Relaxed structures from a DFT study of In on Al's site at the As core of the 30° Shockley partial in AlAs (F-43m)

They can include metastable forms and reference structures, such as a clean host or a free molecule. Learned potentials proposed many of the starting structures, and made any amorphous part.

The defect in the dipole's cell (Al287As288In, charge -2), relaxed in r2SCAN:
576
Lattice="21.4726 -19.6914 0.9582 20.3661 19.6914 -0.876 0 0 16.0645" pbc="T T T"
As 12.516 9.415 -0.381
Al 14.852 10.226 -0.257
Al 28.78 10.276 -0.31
As 17.219 6.135 -0.21
As 24.194 6.14 -0.177
Al 19.542 6.95 -0.176
Al 26.505 6.964 -0.231
As 19.522 9.41 -0.188
As 26.477 9.421 -0.232
Al 21.843 10.231 -0.181
As 14.879 12.691 -0.229
Al 17.213 13.507 -0.152
Al 24.172 13.517 -0.172
Al 24.262 3.682 -0.122
As 21.852 12.69 -0.143
As 17.275 15.966 -0.061
As 24.212 15.974 -0.093
Al 15.096 0.396 0.033
Al 19.61 16.801 -0.036
As 12.803 -0.444 0.093
Al 26.909 -2.861 0.218
Al 12.945 -2.887 0.261
As 31.692 -3.596 0.366
Al 10.696 -6.11 0.472
Al 31.672 -6.082 0.468
As 10.639 -3.654 0.481
As 8.402 -6.973 0.601
Al 6.17 -2.888 0.72
Al 34.047 -2.82 0.826
As 6.337 -0.431 0.846
Al 4.049 0.413 0.943
As 41.255 -0.427 1.079
Al 38.966 0.409 1.137
As 34.207 -0.377 1.227
As 4.225 2.877 1.191
Al 6.574 3.682 1.243
As 6.658 6.152 1.361
Al 34.544 3.749 1.476
As 34.588 6.197 1.51
Al 8.999 6.96 1.525
As 11.472 2.741 1.559
As 32.236 3.022 1.633
Al 11.35 10.27 1.601
As 13.701 6.12 1.705
Al 29.958 7.022 1.656
As 29.941 9.466 1.675
Al 13.757 3.646 1.767
Al 27.726 3.689 1.825
As 20.713 6.134 1.839
As 27.667 6.15 1.769
Al 16.031 6.942 1.784
Al 23.029 6.954 1.83
As 16.025 9.408 1.763
As 23.001 9.411 1.823
Al 18.353 10.226 1.817
Al 25.316 10.234 1.785
As 25.313 12.688 1.825
As 30.08 -0.429 1.914
As 18.464 2.859 1.884
As 25.424 2.862 1.89
Al 20.777 3.676 1.898
As 18.372 12.688 1.856
Al 20.698 13.512 1.874
Al 23.08 16.811 1.938
As 16.3 -0.42 2.045
As 23.261 -0.422 2.03
Al 18.597 0.402 2.021
Al 25.564 0.405 1.999
As 20.752 15.973 1.961
Al 11.599 0.324 2.112
As 18.753 -16.819 2.209
Al 21.07 -15.991 2.171
As 21.145 -13.529 2.247
Al 21.142 -6.15 2.245
As 21.085 -3.694 2.172
Al 16.418 -2.875 2.187
Al 23.399 -2.877 2.176
Al 16.53 -12.691 2.306
Al 23.47 -12.71 2.255
As 16.536 -10.238 2.328
As 23.494 -10.247 2.28
Al 18.848 -9.423 2.282
Al 25.823 -9.435 2.321
As 18.828 -6.967 2.261
As 25.815 -6.972 2.291
Al 14.175 -6.153 2.332
As 14.121 -3.704 2.269
As 28.099 -3.688 2.266
Al 30.421 -2.831 2.303
Al 32.21 0.67 2.3
Al 11.89 -9.416 2.44
Al 28.141 -6.147 2.361
As 30.493 -10.253 2.451
As 11.866 -6.966 2.451
As 32.842 -6.941 2.508
Al 7.257 -6.169 2.635
Al 9.559 -2.839 2.594
Al 35.187 -6.158 2.726
As 7.27 -3.729 2.714
As 35.241 -3.697 2.815
Al 37.596 -2.888 2.912
As 2.874 -0.414 2.949
Al 7.457 0.371 2.915
Al 0.575 0.413 3.018
As 37.809 -0.433 3.121
As 9.637 -0.513 3.216
Al 35.511 0.37 3.219
As 7.619 2.816 3.28
As 35.662 2.852 3.443
Al 33.432 7.009 3.531
In 10.138 3.555 3.624
As 10.174 6.204 3.58
As 12.525 9.435 3.635
Al 31.144 3.83 3.673
As 31.103 6.262 3.66
Al 12.521 6.959 3.686
Al 28.782 10.251 3.704
As 14.957 2.841 3.822
As 28.89 2.862 3.821
As 17.216 6.131 3.806
As 24.195 6.136 3.836
Al 19.539 6.947 3.84
Al 26.505 6.962 3.781
As 19.518 9.407 3.828
As 26.474 9.416 3.782
Al 14.856 10.241 3.759
Al 21.84 10.228 3.835
As 14.876 12.706 3.788
Al 24.165 13.511 3.847
As 21.953 2.857 3.913
Al 17.274 3.671 3.873
Al 24.258 3.679 3.89
As 21.847 12.686 3.874
Al 17.21 13.514 3.866
As 24.2 15.968 3.932
As 19.792 -0.42 4.032
As 26.693 -0.42 4.039
Al 22.09 0.4 4.022
Al 28.995 0.384 3.959
As 17.265 15.973 3.963
Al 19.6 16.806 3.981
As 12.886 -0.449 4.141
Al 15.16 0.384 4.067
As 22.218 -16.814 4.171
Al 17.598 -15.998 4.231
Al 24.554 -15.994 4.177
As 17.605 -3.697 4.193
As 24.58 -3.699 4.206
Al 19.908 -2.875 4.166
Al 26.899 -2.868 4.241
As 17.671 -13.533 4.298
As 24.63 -13.528 4.262
Al 19.987 -12.71 4.262
Al 26.968 -12.717 4.325
As 20.006 -10.248 4.287
As 26.998 -10.246 4.344
Al 15.375 -9.425 4.343
Al 22.326 -9.43 4.284
As 15.353 -6.976 4.325
As 22.312 -6.97 4.261
Al 17.659 -6.151 4.266
Al 24.635 -6.157 4.286
Al 12.978 -2.896 4.299
As 13.064 -10.24 4.422
Al 29.332 -9.422 4.446
As 29.345 -6.944 4.394
As 31.705 -3.588 4.379
Al 10.731 -6.205 4.509
Al 31.676 -6.078 4.484
As 10.706 -3.775 4.542
As 8.409 -6.998 4.619
Al 6.152 -2.888 4.752
Al 34.082 -2.851 4.828
As 6.273 -0.429 4.923
Al 32.276 0.67 4.888
Al 4.002 0.414 5
As 41.227 -0.421 5.09
Al 38.927 0.409 5.163
As 4.21 2.876 5.243
As 34.41 -0.444 5.26
Al 6.559 3.679 5.31
As 6.654 6.147 5.389
Al 34.565 3.754 5.472
As 34.594 6.2 5.519
Al 8.994 6.955 5.572
Al 11.346 10.268 5.62
As 32.277 3 5.652
As 13.695 6.106 5.718
Al 29.951 7.018 5.688
As 29.941 9.457 5.7
As 11.464 2.721 5.794
Al 13.766 3.629 5.815
Al 27.716 3.688 5.814
As 27.661 6.147 5.782
Al 16.026 6.936 5.799
Al 23.03 6.949 5.845
As 16.02 9.402 5.776
As 22.997 9.405 5.839
Al 18.349 10.221 5.834
Al 25.313 10.221 5.802
As 25.302 12.671 5.842
As 18.474 2.86 5.897
As 25.416 2.86 5.902
Al 20.785 3.677 5.912
As 20.715 6.134 5.854
As 18.367 12.682 5.87
Al 20.691 13.507 5.89
As 30.273 -0.363 5.959
Al 18.652 0.406 6.038
Al 25.532 0.403 6.027
As 20.738 15.966 5.975
Al 23.059 16.806 5.957
As 16.376 -0.431 6.059
As 23.239 -0.426 6.052
As 18.741 -16.819 6.226
Al 21.062 -15.991 6.189
As 21.081 -3.695 6.188
Al 16.453 -2.886 6.204
Al 23.395 -2.879 6.193
Al 11.637 0.284 6.154
As 21.14 -13.528 6.263
Al 16.534 -12.689 6.319
Al 23.468 -12.708 6.271
As 16.536 -10.237 6.343
As 23.494 -10.244 6.296
Al 18.848 -9.422 6.298
Al 25.825 -9.43 6.343
As 18.826 -6.967 6.277
As 25.822 -6.964 6.31
Al 14.2 -6.182 6.347
Al 21.14 -6.151 6.261
As 14.168 -3.734 6.282
As 28.123 -3.666 6.28
Al 30.451 -2.794 6.316
Al 28.151 -6.131 6.378
As 30.49 -10.257 6.488
Al 11.909 -9.48 6.457
As 11.912 -7.053 6.465
As 32.837 -6.942 6.527
Al 7.249 -6.208 6.648
Al 9.566 -3.029 6.61
As 7.243 -3.769 6.734
Al 35.181 -6.158 6.752
As 35.225 -3.696 6.856
Al 37.577 -2.88 6.937
As 2.817 -0.421 6.976
Al 0.539 0.417 7.031
Al 7.356 0.402 6.992
As 9.545 -0.632 7.235
As 37.757 -0.42 7.167
Al 35.46 0.436 7.3
As 7.777 2.838 7.306
As 35.656 2.895 7.472
As 10.173 6.067 7.597
Al 33.435 6.983 7.554
As 12.511 9.409 7.649
Al 10.174 3.571 7.656
Al 31.119 3.759 7.665
As 31.113 6.207 7.668
Al 12.505 6.927 7.7
Al 28.777 10.243 7.723
As 14.99 2.845 7.848
As 28.853 2.883 7.829
As 17.221 6.136 7.821
Al 26.503 6.951 7.801
As 19.518 9.409 7.845
As 26.472 9.405 7.8
Al 14.848 10.222 7.774
As 14.873 12.687 7.802
Al 29.025 0.434 7.912
As 21.957 2.857 7.932
Al 17.299 3.677 7.892
Al 24.263 3.679 7.909
As 24.192 6.134 7.854
Al 19.543 6.95 7.856
Al 21.84 10.227 7.852
As 21.842 12.684 7.89
Al 17.206 13.504 7.879
Al 24.16 13.507 7.863
As 24.185 15.963 7.944
As 26.725 -0.412 8.029
Al 15.229 0.392 8.048
As 17.263 15.963 7.971
Al 19.593 16.8 7.997
As 12.984 -0.486 8.098
As 19.799 -0.421 8.069
Al 22.092 0.401 8.054
As 22.202 -16.812 8.194
Al 24.534 -15.985 8.21
As 17.616 -3.702 8.221
As 24.584 -3.692 8.221
Al 19.916 -2.876 8.189
Al 17.601 -15.988 8.254
As 17.669 -13.525 8.318
As 24.624 -13.523 8.282
Al 19.985 -12.705 8.279
As 20.005 -10.244 8.304
Al 22.325 -9.427 8.301
As 22.312 -6.966 8.277
Al 17.664 -6.157 8.289
Al 24.636 -6.152 8.302
Al 13.021 -2.939 8.3
Al 26.906 -2.861 8.251
Al 26.966 -12.724 8.353
As 26.995 -10.251 8.365
Al 15.375 -9.437 8.365
As 15.36 -6.986 8.353
As 29.339 -6.943 8.415
As 31.691 -3.596 8.4
As 13.068 -10.267 8.456
Al 29.326 -9.419 8.471
Al 10.757 -6.31 8.497
Al 31.671 -6.081 8.503
As 10.782 -3.906 8.505
As 8.409 -7.012 8.634
Al 6.129 -2.888 8.764
Al 34.046 -2.82 8.858
As 6.181 -0.423 8.964
Al 3.93 0.428 9.018
As 41.225 -0.428 9.105
Al 38.944 0.411 9.166
As 4.234 2.88 9.249
As 34.21 -0.376 9.258
Al 6.613 3.647 9.326
As 6.658 6.123 9.411
Al 34.542 3.749 9.513
As 34.586 6.197 9.555
Al 9.003 6.92 9.576
Al 11.345 10.258 9.635
As 11.449 2.797 9.707
As 32.234 3.022 9.667
As 13.709 6.128 9.732
Al 29.957 7.009 9.69
As 29.944 9.449 9.71
As 9.604 -0.637 9.817
Al 13.767 3.662 9.812
As 27.665 6.143 9.803
Al 16.038 6.946 9.815
As 16.023 9.409 9.794
Al 25.316 10.227 9.816
As 30.08 -0.428 9.949
As 18.479 2.86 9.919
As 25.424 2.86 9.923
Al 20.788 3.678 9.93
Al 27.725 3.684 9.859
As 20.716 6.135 9.87
Al 23.031 6.953 9.862
As 23 9.409 9.855
Al 18.351 10.225 9.851
As 18.364 12.685 9.888
As 25.311 12.68 9.853
Al 20.689 13.507 9.907
Al 25.564 0.404 10.035
As 20.731 15.966 9.993
Al 23.051 16.804 9.972
As 16.354 -0.426 10.09
As 23.261 -0.422 10.072
Al 11.806 0.365 10.052
Al 18.637 0.405 10.064
As 18.74 -16.818 10.245
Al 21.056 -15.985 10.211
As 21.086 -3.693 10.211
Al 16.455 -2.882 10.225
Al 23.4 -2.876 10.212
As 21.137 -13.524 10.281
Al 16.528 -12.692 10.342
Al 23.463 -12.704 10.291
As 23.489 -10.243 10.314
Al 18.846 -9.423 10.318
As 18.827 -6.967 10.301
As 25.812 -6.971 10.327
Al 21.142 -6.15 10.28
As 14.17 -3.731 10.313
As 28.097 -3.686 10.301
Al 30.42 -2.83 10.336
Al 32.212 0.67 10.334
As 16.534 -10.239 10.368
Al 25.819 -9.434 10.36
Al 14.198 -6.181 10.369
Al 28.139 -6.144 10.398
As 30.495 -10.284 10.494
Al 11.91 -9.479 10.486
As 11.91 -7.05 10.503
As 32.838 -6.95 10.541
Al 9.599 -3.027 10.459
Al 7.257 -6.188 10.659
As 7.267 -3.744 10.73
Al 35.182 -6.163 10.759
As 35.236 -3.701 10.848
Al 37.59 -2.89 10.947
Al 7.548 0.336 10.926
As 2.778 -0.423 10.996
Al 0.508 0.42 11.057
As 37.804 -0.436 11.159
Al 35.507 0.369 11.255
As 7.832 2.79 11.321
As 35.656 2.85 11.481
Al 10.203 3.573 11.648
As 10.183 6.069 11.611
Al 33.432 7.01 11.583
Al 31.144 3.83 11.709
As 31.104 6.262 11.698
Al 12.511 6.932 11.718
As 12.514 9.413 11.666
Al 28.784 10.253 11.733
As 17.222 6.136 11.838
Al 26.506 6.963 11.815
As 26.476 9.417 11.814
Al 14.849 10.23 11.792
As 14.87 12.697 11.821
As 14.969 2.855 11.853
As 21.956 2.857 11.949
As 28.889 2.863 11.856
Al 17.286 3.676 11.904
Al 24.26 3.68 11.924
As 24.196 6.137 11.869
Al 19.544 6.95 11.872
As 19.521 9.409 11.86
Al 21.842 10.229 11.867
As 21.848 12.686 11.903
Al 17.205 13.509 11.9
Al 24.167 13.513 11.874
As 24.203 15.969 11.948
Al 28.995 0.385 11.994
As 17.259 15.969 11.997
Al 19.593 16.803 12.019
As 12.883 -0.442 12.124
As 19.788 -0.419 12.09
As 26.693 -0.418 12.076
Al 15.157 0.399 12.064
Al 22.088 0.401 12.067
As 22.209 -16.81 12.205
Al 24.549 -15.985 12.217
As 17.607 -3.694 12.246
As 24.579 -3.696 12.242
Al 19.911 -2.874 12.209
Al 17.59 -15.997 12.268
As 17.667 -13.532 12.335
As 24.625 -13.522 12.296
Al 19.982 -12.707 12.297
As 20.003 -10.246 12.323
Al 22.322 -9.427 12.319
As 22.31 -6.968 12.296
Al 24.633 -6.154 12.32
Al 17.66 -6.15 12.31
Al 12.983 -2.899 12.298
Al 26.898 -2.865 12.276
Al 26.968 -12.727 12.366
As 26.998 -10.254 12.377
Al 15.374 -9.424 12.387
As 15.354 -6.974 12.379
As 29.345 -6.951 12.426
As 31.704 -3.592 12.411
As 13.065 -10.239 12.494
Al 29.333 -9.433 12.479
Al 10.736 -6.208 12.498
Al 31.674 -6.083 12.516
As 10.718 -3.777 12.489
As 8.414 -6.996 12.644
Al 6.15 -2.868 12.77
Al 34.081 -2.855 12.863
As 6.239 -0.409 12.893
Al 32.279 0.669 12.922
Al 3.974 0.42 12.983
As 41.21 -0.424 13.144
Al 38.916 0.407 13.207
As 34.411 -0.447 13.297
As 4.246 2.876 13.251
Al 6.628 3.633 13.321
As 6.665 6.115 13.413
Al 34.564 3.755 13.511
As 34.595 6.201 13.565
Al 9.007 6.92 13.589
As 11.441 2.804 13.702
As 32.277 3 13.688
Al 29.953 7.032 13.723
As 29.939 9.474 13.736
Al 11.346 10.26 13.651
As 9.464 -0.555 13.79
Al 13.754 3.663 13.827
Al 27.717 3.694 13.849
As 13.709 6.131 13.751
As 27.663 6.155 13.816
Al 16.038 6.948 13.832
As 16.026 9.411 13.809
Al 25.317 10.232 13.833
As 18.472 2.859 13.93
As 25.417 2.864 13.937
Al 20.784 3.675 13.946
As 20.715 6.134 13.887
Al 23.031 6.953 13.878
As 23.002 9.409 13.871
Al 18.355 10.226 13.866
As 18.373 12.686 13.902
As 25.311 12.684 13.868
Al 20.698 13.511 13.921
As 30.275 -0.363 13.992
As 20.752 15.97 14.005
Al 23.079 16.808 13.981
As 16.299 -0.417 14.107
As 23.239 -0.424 14.092
Al 11.643 0.352 14.097
Al 18.601 0.403 14.078
Al 25.532 0.406 14.063
Al 21.054 -15.989 14.22
As 21.081 -3.694 14.229
Al 16.424 -2.872 14.241
Al 23.394 -2.877 14.23
As 18.735 -16.82 14.259
As 21.138 -13.527 14.296
Al 23.464 -12.704 14.305
As 23.493 -10.241 14.328
Al 18.848 -9.421 14.335
As 18.826 -6.965 14.318
As 25.822 -6.962 14.339
Al 21.14 -6.15 14.298
As 14.129 -3.702 14.323
As 28.123 -3.665 14.311
Al 30.451 -2.794 14.348
Al 16.534 -12.687 14.357
As 16.537 -10.235 14.385
Al 25.823 -9.427 14.37
Al 14.178 -6.153 14.384
Al 28.151 -6.13 14.406
As 30.496 -10.285 14.508
Al 11.891 -9.415 14.507
As 11.869 -6.966 14.525
Al 9.55 -2.856 14.48
As 32.837 -6.949 14.558
Al 7.255 -6.175 14.669
As 7.267 -3.739 14.737
Al 35.18 -6.162 14.785
As 35.226 -3.7 14.89
Al 7.542 0.37 14.904
Al 37.578 -2.882 14.973
As 2.853 -0.419 15.001
Al 0.566 0.414 15.066
As 37.758 -0.423 15.212
Al 35.462 0.432 15.338
As 7.805 2.82 15.346
As 35.66 2.89 15.506
Al 10.182 3.582 15.63
As 10.18 6.077 15.63
Al 33.429 7.007 15.587
Al 31.121 3.766 15.699
As 31.113 6.215 15.701
Al 12.509 6.934 15.735
Al 29.028 0.437 15.943
As 14.972 2.853 15.86
As 28.855 2.887 15.861
Al 17.286 3.673 15.917
As 21.954 2.858 15.967
As 19.775 -0.419 16.097
As 26.729 -0.411 16.06
Al 22.075 0.401 16.084
As 22.212 -16.813 16.211
Al 24.546 -15.989 16.213
Al 19.9 -2.874 16.222
Al 17.603 -15.99 16.288
As 24.629 -13.525 16.307
Al 19.988 -12.706 16.313
As 20.009 -10.245 16.337
Al 22.328 -9.427 16.334
As 22.315 -6.967 16.31
Al 24.638 -6.152 16.333
Al 17.653 -6.148 16.321
As 17.595 -3.693 16.253
As 24.587 -3.692 16.254
As 17.673 -13.528 16.351
Al 26.97 -12.721 16.365
As 26.997 -10.249 16.385
Al 15.369 -9.42 16.398
As 15.344 -6.968 16.385
As 29.341 -6.944 16.438
As 13.057 -10.234 16.491
Al 29.329 -9.42 16.484
